DFT results

| Compound | Symmetry | Method | Remark | E_form [eV per atom] | experiment |
|---|---|---|---|---|---|
| ZrSiO4 | F-43m, No. 216 | DFT-LDA | doubtful: it includes the strain energy of another functional's geometry | -3.21 | ZrSiO4 (zircon, I41/amd): formation enthalpy -2033.4 kJ/mol, or -3.5125 eV/atom (298 K) |
| PtHgSi | F-43m, No. 216 | DFT (PBEsol) | - | -0.01 | - |
| WP | F-43m | r2SCAN meta-GGA | - | 0.56 | - |
| Fe2CoGa | Fm-3m, No. 225 | DFT (PBEsol) | - | -0.07 | - |
| HgPbS2 | P4/mmm, No. 123 | vdW-DF2 | - | -0.51 | - |
| SnSi4C3Ge2 | R3m | WC | - | 0.36 | - |
| Gd2Ru3Ge5 | Ibam, No. 72 | PBE+U | - | -0.61 | - |
| Ca3P4 | Fdd2, No. 43 | PET-OMAD-S+D3(BJ) (machine-learned potential) | - | -1.07 | - |
| Li2NbOsO6 | R3, No. 146 | LAK | doubtful: it includes the strain energy of another functional's geometry | -2.08 | - |
| GaBNP | P3m1, No. 156 | rev-vdW-DF2 | - | 0.26 | - |
| Ge3SSeTe | Cm, No. 8 | revTPSS | doubtful: it includes the strain energy of another functional's geometry | -0.17 | - |
| In3GaTe2Se2 | P3m1 | r2SCAN+D4 | doubtful: it includes the strain energy of another functional's geometry | -0.54 | - |